Computed values

crystal & space group & case & functional & remark & result \\
\hline
individual V atom on the (111) surface of Al & - & - & r2SCAN+rVV10 & this method missed its lab check on barriers & hopping diffusion barrier in the easiest direction 0.053 eV \\
aqueous-phase Si–H bond scission by H2O with H$_3$PO$_4$ assistance in the Si model cluster Si(SiH$_3$)(OH)$_2$-H & - & 3 additional explicit H₂O, etchant at 1 mol L⁻¹, associative reaction path & ωB97M-V/SMD//B3LYP-D4 & this method missed its lab check & gas-phase electronic part of the Gibbs energy barrier at 25 °C -19.0 kJ/mol; continuum solvation part of the Gibbs energy barrier at 25 °C 70.8 kJ/mol; zero-point part of the Gibbs energy barrier at 25 °C -9.7 kJ/mol; thermal enthalpy part of the Gibbs energy barrier at 25 °C -2.6 kJ/mol; entropic (-TΔS) part of the Gibbs energy barrier at 25 °C 55.1 kJ/mol \\
bare monoclinic ZrO2(-111) & - & etch step *Zr + *OH + HF(g) → *Zr-F + H2O(g) (HF turning OH into H2O; once the site has reacted with 1 HF), 1.33 nm² cell & r2SCAN+rVV10 & not checked against measurements; a higher saddle may lie on the way; no saddle was found; the barrier from the intact adsorbed state is unknown & overall barrier (largest rise from any state to a later one, desorption included) 0.77 eV \\
2H-tungsten diselenide & P6$_3$/mmc, No. 194 & N incorporated on the Se sublattice, total magnetic moment 1 μB for q = 0 and 0 μB for q = -1 & DD-r2SCAN & such values missed their lab check & relaxation energy (charge 0, from the geometry of charge -1) 0.02 eV; Huang Rhys factor (charge 0, from the geometry of charge -1) 1.3; effective phonon energy (charge 0, along the 0/-1 configuration coordinate) 19 meV; relaxation energy (charge -1, from the geometry of charge 0) 0.03 eV; Huang Rhys factor (charge -1, from the geometry of charge 0) 1.3; effective phonon energy (charge -1, along the 0/-1 configuration coordinate) 19 meV \\
MgO(111) with a bridging OH density of 13.1 nm⁻² & - & gain peak (mostly the C-H stretch of CH3 bonded to N; the 2nd highest in wavenumber of 3 such) in the infrared difference spectrum (after less before, reacting groups only, field normal to the surface, 20 cm-1 line width) of the step O-H* + Hf(NMe2)4 → O-Hf(NMe2)3* + HNMe2, cell covering 0.9 square nanometres & r2SCAN+rVV10 & such values missed their lab check in r2SCAN+rVV10; the product may have lower forms & harmonic wavenumber 2935 cm-1 \\
ferroelectric lithium tantalate & R3c, No. 161 & Mn incorporated on the Ta sublattice & DD-RSH-CAM & this charge state isn't settled & distance from the Mn atom to its nearest neighbour, O (charge +2) 1.84 Å; displacement of the Mn atom from the lattice site (charge +2) 0.27 Å; distance from the Mn atom to its nearest neighbour, O (charge +1) 1.84 Å; displacement of the Mn atom from the lattice site (charge +1) 0.23 Å; distance from the Mn atom to its nearest neighbour, O (charge 0) 1.85 Å; displacement of the Mn atom from the lattice site (charge 0) 0.17 Å \\
clean Mo(110) & - & gain peak (mostly the antisymmetric deformation of CH3 bonded to three Mo) in the infrared difference spectrum (after less before, reacting groups only, field normal to the surface, 20 cm-1 line width) of the step Pt(MeCp)Me3 → Pt(MeCp)Me2* + Me*, cell covering 1.1 square nanometres & r2SCAN+rVV10 & such values missed their lab check in r2SCAN+rVV10; other bonds also changed, which the equation doesn't show; the product may have lower forms & harmonic wavenumber 1232 cm-1 \\
amorphous InGaO_x (In/Ga = 1/5) & - & O atom (bonded to 3 Ga; to 1 In and 2 Ga without the defect; 2.46 Å from the defect) at an O vacancy with two H 4.0 and 5.8 Å away (charge +2; as one H on metal and a hydroxyl; the missing O was bonded to 3 Ga; the metals nearest to the vacant site are Ga at 2.1 Å, Ga at 2.2 Å, Ga at 2.6 Å, Ga at 2.8 Å and Ga at 3.0 Å) & r2SCAN & such values missed their lab check; a learned potential made the glass; includes a lasting rearrangement of the glass & quadrupole coupling C_Q of ¹⁷O 5.29 MHz; field-gradient asymmetry η 0.43 \\
the gas-phase oxidative addition Ir(Me-amd)(CO) + Si2H6 → Ir(Me-amd)(SiH3)2(CO) & - & Me-amd: N,N'-dimethylacetamidinate & ωB97X-D3(BJ) & - & reaction entropy at 298 K and 1 bar -181.2 J/(mol K); zero-point contribution to the reaction enthalpy 8.4 kJ/mol \\
Q³ α-cristobalite SiO$_2$(101) surface (4.9 SiOH nm⁻²) & - & band of the antisymmetric deformation of CH3 bonded to Hf (mixed with the bend of CH bonded to two C and Hf; 2 modes per cell) at the reacting site after the step O-H* + Hf(MeCp)2Me(OMe) → O-Hf(MeCp)Me(OMe)* + MeCpH, cell covering 1.6 square nanometres & PBEsol & such values missed their lab check in r2SCAN+rVV10; the product may have lower forms & harmonic wavenumber (intensity-weighted mean) 1352 cm-1 \\
amorphous InGaO_x (In/Ga = 1/2) & - & O atom (bonded to 2 In and 1 Ga; 2.79 Å from the defect) at interstitial H (charge -1; as H on metal; nearest metals Ga at 1.6 Å, In at 1.9 Å, Ga at 2.9 Å, Ga at 3.3 Å and In at 3.6 Å) & r2SCAN & not checked against measurements; a learned potential made the glass; usually not the lowest form at this charge; without the cell's charged background, about 0.2 eV higher per unit of positive charge; with the core hole its sign may differ & initial-state O 1s binding-energy shift (relative to its element's mean in the defect-free film) -0.06 eV; initial-state O 1s binding-energy shift (relative to the same atom without the defect) 0.00 eV \\
a-Al$_2$O$_3$/a-In$_3$GaZn$_2$O$_8$ stack & - & Ga atom (bonded to 5 O at 1.84 to 2.11 Å; 3.0 Å from the defect's centre; at the interface) at an O vacancy with added N (charge +3; spin moment 2 μB; 1.1 Å into the amorphous In3GaZn2O8 from the interface) in a stack & PBEsol ΔSCF on HSE06 geometries & atoms' shifts narrowly missed their lab check; one small model of the interface; includes a wider rearrangement of the stack; atoms move off their sites & initial-state part of the Ga 2p shift (relative to the mean line inside the amorphous In3GaZn2O8 without the defect) 0.90 eV; final-state (screening) part of the Ga 2p shift (relative to the mean line inside the amorphous In3GaZn2O8 without the defect) 0.14 eV \\
the sublimation 1/2 In2(mmp)2(Me)4(s) → InC7H17O2(g) & - & molecular crystal, space group P21/c, 2 formula units per primitive cell & r2SCAN+rVV10//rev-vdW-DF2 & the same calculation in rev-vdW-DF2 missed its lab check on differences between like compounds & sublimation enthalpy at 298 K 150.8 kJ/mol \\
La,Si-codoped m-HfO$_2$ (P21/c), 12.5% La and 6.25% Si per cation site, compensating V_O on 3.12% of O sites & - & fully relaxed, single Hf$_{26}$La$_4$Si$_2$O$_{62}$ SQS & LDA & not checked against measurements; a more distorted form of the stress-free monoclinic phase is lower & calculated band gap (counting any defect levels) 3.84 eV \\
metal-insulator-metal stack (amorphous HfO$_2$, TiN(001) electrodes) & - & O on N's site (4.2 Å into the electrode from the electrode's outer plane; nearest its centre are O at 0.0 Å, Ti at 2.2 Å and Ti at 2.2 Å) in a stack & PBEsol on r2SCAN geometries & atoms' shifts narrowly missed their lab check; one small model of the interface; the stack has a lower, rebuilt form & initial-state Ti 2p binding-energy shift caused by the defect (mean over 6 atoms 2.2 Å from the defect's centre) 0.03 eV; initial-state N 1s binding-energy shift caused by the defect (one atom 2.9 Å from the defect's centre) 0.03 eV; initial-state N 1s binding-energy shift caused by the defect (mean over 9 atoms 3.0 Å from the defect's centre) 0.04 eV \\
germanium-I & - & Cd substitutional, at the measured lattice, charge 0, spin 1, about C3v symmetry, nucleus: Ge with 4 Ge at 2.44 to 2.45 Å, 3.93 Å from the atom with the most spin, mean of 3 alike & DD-PBE0 on HSE06 geometries & probably depends on the cell's size; sensitive to the k-mesh & net spin on the atom (in its Voronoi cell) 0.021 electrons \\
reaction Ru(cymene)(chd)* → Ru(cyclo[C(CH(CH2)(CH3))CHCHC(CH3)CHCH])(chd)* + H* on Ru(10-15) precovered with 11.8 H per nm² & - & 1.69 nm² cell, chd: 1,3-cyclohexadiene, cymene: p-cymene & optB88-vdW//rev-vdW-DF2 & the same calculation in rev-vdW-DF2 missed its lab check on clean surfaces' barriers; the barrier may be far too high, as the path may not begin at the reactant's lowest pose & energy of the transition state relative to the gas-phase reactant -1.98 eV; energy of the transition state less that on the clean surface, both relative to the gas 2.73 eV \\
zirconium diboride & P6/mmm, No. 191 & Be interstitial & optB86b-vdW on r2SCAN geometries & not checked against measurements; may not be converged with the cell's size; it pushes an atom of B off its site & solution energy (against bulk Be) 5.67 eV \\
amorphous Ga2O3 & - & O atom (bonded to 4 Ga; 2.64 Å from the defect) at interstitial H (charge -1; as H on metal; nearest metals Ga at 1.6 Å, Ga at 1.9 Å, Ga at 2.9 Å, Ga at 3.0 Å and Ga at 3.4 Å) & HSE06 on r2SCAN geometries & such values missed their lab check; a learned potential made the glass; usually not the lowest form at this charge; includes a lasting rearrangement of the glass; the sign means little, as η is near 1 & quadrupole coupling C_Q of ¹⁷O 1.97 MHz \\
fluorinated α-Al2O3(1-102), with 8.2 terminal F and 8.2 bridging F per nm² & - & surface F atom (bonded to 2 Al; 0.1 Å below the adsorbate-free surface's top heavy atom) beside reacted HfCl4 (split into Cl3Hf (on F) and Cl (on Al)), coverage 0.82 per nm² & HSE06 ΔSCF on r2SCAN+rVV10 geometries & its lab check passed, but had no case like this; the surface is metastable, as it has a lower form; other products may be lower & core-level F 1s binding energy (from the vacuum level of the adsorbate-free surface, calibrated to one measured line) 696.63 eV \\
an O vacancy near the interface of Al2O3 on In-terminated InP(001) & - & 1.1 Å into the amorphous Al2O3 from interface 1, the upper cation-terminated (001) face of InP against Al2O3, at a site bonded to 2 Al + 1 In & r2SCAN & one site in one model; a lower structure may be missing; the same calculation in HSE06 missed its lab check & transition level above valence band of InP (+2/+1) 0.71 eV \\
niobium & Im$\bar{3}$m, No. 229 & vacancy-trapped chlorine, exposed to HCl and H$_2$ at 1 bar each, equilibrium vacancy population, compound formation suppressed & RPBE on rescaled r2SCAN geometries & not checked against measurements & log10 of the solubility in Cl atoms per host atom (100 °C) -35.4; log10 of the solubility in Cl atoms per host atom (400 °C) -21.3; log10 of the solubility in Cl atoms per host atom (800 °C) -14.7 \\
bare rutile TiO2(110) & - & ordered monolayer of the amine C10H6F17N (R-NH2 → RNH2*, R = 1H,1H,2H,2H-perfluorodecyl), 3.49 molecules per nm², 2 per cell & optB88-vdW on rev-vdW-DF2 geometries & this kind of calculation missed its lab check; sensitive to the slab's thickness; such changes were mostly too negative & change in work function on coating (the step in the vacuum level, with no band bending) -0.75 eV \\
clean bixbyite Y$_2$O$_3$(111) & - & reaction YCl3(en)* + 3 H* (on O) → Y vacancy holding 3 H + YCl3(en)(g) (en = ethylenediamine) at a top Y atom (originally bonded to 5 O), simulation cell with a 1.94 nm² cross-section parallel to the surface & RPBE//r2SCAN+rVV10 & not checked against measurements; a state may be metastable & desorption energy of the etch product 3.34 eV \\
Ga on Hf's site near the interface of amorphous HfO2 on amorphous InGaZn4O7 & - & 2.1 Å into the amorphous HfO2 from interface 2, at a site bonded to 8 O & r2SCAN & one site in one model; the glass itself may hold the carrier; involves a charge at which the stack's own anions bond to each other; the same calculation in HSE06 missed its lab check & transition level above valence band of amorphous InGaZn4O7 (+2/+1) 0.25 eV; transition level above valence band of amorphous InGaZn4O7 (+1/-1) 0.92 eV \\
nitrided SiO2 on the polar faces of 4H-SiC & - & C dangling bond (backed by three Si) (charge -1; 0.9 Å into the 4H-SiC from the interface at the C face (000-1) of 4H-SiC; nearest its centre are C at 0.0 Å, Si at 1.8 Å and Si at 1.8 Å) in a stack & PBEsol on HSE06 geometries & atoms' shifts narrowly missed their lab check; one small model of the interface & initial-state C 1s binding-energy shift caused by the defect (mean over 4 atoms 3.1 Å from the defect's centre) -0.55 eV; initial-state N 1s binding-energy shift caused by the defect (mean over 2 atoms 3.1 Å from the defect's centre) -0.53 eV; initial-state O 1s binding-energy shift caused by the defect (one atom 3.1 Å from the defect's centre) -0.60 eV; initial-state O 1s binding-energy shift caused by the defect (one atom 3.2 Å from the defect's centre) -0.52 eV; initial-state Si 2p binding-energy shift caused by the defect (one atom 3.3 Å from the defect's centre) -0.57 eV \\
cubic indium oxide & - & complex formed by the F interstitial and Mg incorporated on the In sublattice, charge -1, spin 1/2, on the In site with 6 O at a mean 2.18 Å, about C1 symmetry, nucleus: In with 6 O at 2.13 to 2.26 Å, 2.26 Å from the atom with the most spin & DD-PBE0 on HSE06 geometries & a lower, rearranged state exists & quadrupole coupling eQVzz/h of ¹¹⁵In 99.0 MHz; net spin on the atom (in its Voronoi cell) -0.004 electrons \\
wurtzite aluminum nitride & - & Be incorporated on the Al sublattice, charge -1, atom: Al with 4 N at 1.86 to 1.93 Å, 3.0 Å from the defect & r2SCAN ΔSCF & such values missed their lab check, which had only other elements & core-level Al 2p binding-energy shift (relative to the perfect crystal) -0.59 eV; initial-state part of the Al 2p shift (relative to the perfect crystal) -0.58 eV; final-state (screening) part of the Al 2p shift (relative to the perfect crystal) -0.01 eV \\
the reaction Si2H6* → SiH3SiH2* + H* on Si-terminated CoSi2(111) precovered with 2.7 (Cp) per nm² & - & 1.49 nm² cell & harmonic transition-state theory on RPBE//rev-vdW-DF2 & the barrier may be far too high, as the path may not begin at the reactant's lowest pose; the layer rearranges into a higher form than its reference, and a lower one may exist; the search may have missed a lower arrangement of the layer; DFT didn't follow the whole path & log10 of the reaction probability per collision from the gas (300 °C, if the layer doesn't block it) -11.4 \\
Au/Cu(110) (single adatom, 3% biaxial tensile strain) & - & - & transition-state theory on RPBE with r2SCAN+rVV10's prefactor & not checked against measurements & rate per path of hopping in the easiest direction (25 °C) 8.9e+06 s⁻¹; rate per path of hopping in the easiest direction (100 °C) 9.9e+07 s⁻¹; rate per path of hopping in the easiest direction (250 °C) 1.5e+09 s⁻¹; rate per path of hopping in the easiest direction (400 °C) 7e+09 s⁻¹ \\
NbAs & I41md & free-standing 1.13 nm thick (112) film, 10 atomic layers, unlike faces with the top one Nb-terminated, with 3.2 O atoms/nm² adsorbed in an ordered layer on the top face, 300 K, current along [1-10] & r2SCAN & not checked against measurements; magnetic here, unlike the bulk, perhaps spuriously; functionals differ widely on its moments; very sensitive to the Fermi level & ballistic conductance per width (Fermi level shifted by -0.2 eV) 1.72 G₀/nm; ballistic conductance per width (Fermi level shifted by -0.1 eV) 1.18 G₀/nm; ballistic conductance per width (Fermi level shifted by +0.1 eV) 1.86 G₀/nm; ballistic conductance per width (Fermi level shifted by +0.2 eV) 3.12 G₀/nm \\
bare InP(110) surface & - & reaction H2 → H* + H* (dissociative adsorption), cell cross-section 1.47 nm² parallel to the surface & transition-state theory on ωB97M-V//r2SCAN+rVV10 & r2SCAN+rVV10 missed its lab check on barriers & log10 of the rate of crossing the barrier in s⁻¹ (from the gas at 1 Torr, per free site, 100 °C) -16.8; log10 of the rate of crossing the barrier in s⁻¹ (from the gas at 1 Torr, per free site, 200 °C) -12.4; log10 of the rate of crossing the barrier in s⁻¹ (from the gas at 1 Torr, per free site, 300 °C) -9.5; log10 of the rate of crossing the barrier in s⁻¹ (from the gas at 1 Torr, per free site, 400 °C) -7.5 \\